We ran ωB97M-V//ωB97X-D3(BJ) on the gas-phase dissociative electron attachment e⁻ + SnMe3(CH2SiMe3) → SnMe3 + CH2SiMe3⁻ (remark: not checked against measurements) and found that its thermochemical threshold energy at 0 K is 2.18 eV.